LuKO2 in R-3m by DFT-HSE06 → computed largest Eg near the Fermi energy 5.473 eV, computed E_LUMO − E_HOMO 5.473 eV
SnGa2I6 in R3, two-dimensional structure, 2-layer stack by DFT (LDA) → ionization potential 6.07 eV
In2Pd in I4/mcm by DFT-PBEsol → electronic density of states near the Fermi level (within about 0.4 eV) 0.418 states/eV per atom
Sc3RuRh2Ga3 in P-62m by DFT-r2SCAN → formation energy -0.83 eV/atom
Sr2TeBr2 in P-3m1, (11-20) surface, 7.1 Å film by DFT-HSE06 → conduction band minimum below the vacuum level 1.98 eV
AgPtY2 in P4/mmm, neutral silver-on-yttrium antisite (Ag_Y), pure-element reservoirs, 32-atom supercell by PET-OMat-S (machine-learned potential) → formation enthalpy 0.76 eV
BaI2O6(110) surface in C2/c, 12.3 Å thin film by sX-LDA → conduction band minimum below the vacuum level 2.71 eV
magnesium thioaluminate in I-42m by DFT-r2SCAN → formation energy -1.39 eV/atom